Computed values

At the r²SCAN level, Ag5As (Amm2) shows a colour CIELAB (L*) of 88, a colour CIELAB (a*) of -1, a colour CIELAB (b*) of 6 and a colour CIELAB (C*) of 6.

According to r²SCAN, Sr2Ag3InAl4 (P-4m2) has a colour CIELAB (L*) of 83, a colour CIELAB (a*) of -2, a colour CIELAB (b*) of 14 and a colour CIELAB (C*) of 14.

At the r²SCAN level, Y2RhCuAl4 (Amm2) shows a colour CIELAB (L*) of 78, a colour CIELAB (a*) of -1, a colour CIELAB (b*) of 4 and a colour CIELAB (C*) of 4.

At the r²SCAN level, Sc4SnN3 (P63/mmc) shows a colour CIELAB (L*) of 67, a colour CIELAB (a*) of 1, a colour CIELAB (b*) of 3 and a colour CIELAB (C*) of 3.

At the r²SCAN level, Mg5Pd4Cu (P4/mmm) shows a colour CIELAB (L*) of 86, a colour CIELAB (a*) of 2, a colour CIELAB (b*) of 10 and a colour CIELAB (C*) of 10.

According to r²SCAN, Pd4Cu3Au (Pmma) has a colour CIELAB (L*) of 82, a colour CIELAB (a*) of 0.00, a colour CIELAB (b*) of 4 and a colour CIELAB (C*) of 4.

At the r²SCAN level, Ba4Cu3O6Se (Im-3m) shows a colour CIELAB (L*) of 37, a colour CIELAB (a*) of 7, a colour CIELAB (b*) of -3 and a colour CIELAB (C*) of 8.

At the r²SCAN level, MgPd5Al2 (Pbam) shows a colour CIELAB (L*) of 84, a colour CIELAB (a*) of 0.00, a colour CIELAB (b*) of 8 and a colour CIELAB (C*) of 8.

According to r²SCAN, Ba2Ir2Sn2N (C2/m) has a colour CIELAB (L*) of 71, a colour CIELAB (a*) of 1, a colour CIELAB (b*) of 6 and a colour CIELAB (C*) of 7.

According to r²SCAN, Y6Pd5Au (Immm) has a colour CIELAB (L*) of 75, a colour CIELAB (a*) of 5, a colour CIELAB (b*) of 19 and a colour CIELAB (C*) of 20.

According to r²SCAN, ScTa2Ru2 (Cmcm) has a colour CIELAB (L*) of 80, a colour CIELAB (a*) of 0.00, a colour CIELAB (b*) of -2 and a colour CIELAB (C*) of 2.

According to r²SCAN, TiVH4 (P4/mmm) has a colour CIELAB (L*) of 77, a colour CIELAB (a*) of -1, a colour CIELAB (b*) of 6 and a colour CIELAB (C*) of 6.